DFT results

When SnSi5Ge6 (P3m1, no. 156) (+3% equibiaxial strain in (0001), other strain components zero) is calculated with r2SCAN meta-GGA, the calculated VBM–CBM gap is 0.00 eV. We ran DFT-LDA on V2SSe2 (P-3m1, no. 164) and found that its calculated VBM–CBM gap is 0.00 eV. We ran DFT-LDA on a sheet of MgSn2O3 and found that its calculated VBM–CBM gap is 2.03 eV. When HgSnSeTe (Ima2, no. 46) (under 6 GPa) is calculated with TPSS, the calculated VBM–CBM gap is 0.00 eV. When BNbSi2 (R3m, no. 160) (under 8 GPa) is calculated with rev-vdW-DF2, the calculated VBM–CBM gap is 0.00 eV. When CuFe (P-6m2, no. 187) (-3% equibiaxial strain in (10-10), other strain components zero) is calculated with DFT (PBEsol), the calculated VBM–CBM gap is 0.00 eV. We ran HSE06@PBE on InGaAl2N4 (P-6m2) (at 8 GPa) and found that its calculated VBM–CBM gap is 2.73 eV. We ran GW (G0W0 from PBE) on ordered Si0.5Ge0.5 (Ama2, no. 40) and found that its calculated VBM–CBM gap is 0.83 eV. In experiments on Si0.5Ge0.5 (alloy, amorphous), the optical gap is 1.45 eV (film, hydrogenated a-Si,Ge:H, about 50 at.% Ge, glow discharge, Tauc plot).